DFT results

## rhombohedral Ca₂Pd₃In intermetallic (R-3m, No. 166)
MS-B86bl results
V/N: 20.5 Å³ per atom

## Al5N2PSbAs (Cm)
PET-MAD-S 1.6 (machine-learned potential) results
bulk elastic modulus: 86 GPa